Computed values

At the r2SCAN+rVV10 level, CaY$_5$Bi$_6$ (C2/m, No. 12) shows a worst-axis resistivity scaling figure of merit ρ$_0$ × λ of 45.4 ×10⁻¹⁶ Ω m².
At the r²SCAN level, NbAuAl (P$\bar{6}$m2, No. 187) shows a ratio of absorption cross-section to particle volume for a small sphere suspended in water at wavelengths of 400 to 700 nm of 16 μm²/μm³ and a ratio of absorption cross-section to particle volume for a small sphere suspended in water at wavelengths of 700 to 1350 nm of 4.5 μm²/μm³.